the gas-phase dissociative electron attachment e⁻ + CF3C≡CH → CF2CCH⁻ + F (parent molecule: 3,3,3-trifluoropropyne) was studied in r²SCAN-D4//ωB97X-D3(BJ) (remark: not checked against measurements), where its 0 K thermochemical threshold energy equals 3.70 eV.
the gas-phase ion-pair formation e⁻ + GaCpCl2 → GaCpCl⁺ + Cl⁻ + e⁻ was studied in PBE0-D3(BJ)//ωB97X-D3(BJ) (remark: not checked against measurements), where its 0 K thermochemical threshold energy equals 7.09 eV.
Within PBE0-D3(BJ)//ωB97X-D3(BJ), the reaction Ba(OH)₂(g) + e⁻ → Ba(OH)(g) + OH⁻(g) (remark: not checked against measurements) is found to have a 0 K thermochemical threshold energy of 2.76 eV.
the appearance of F⁺ from gaseous CH₃F under electron impact (co-products: CH₃ + 2 e⁻) was studied in r²SCAN-D4//ωB97X-D3(BJ), where its 0 K thermochemical threshold energy equals 22.04 eV.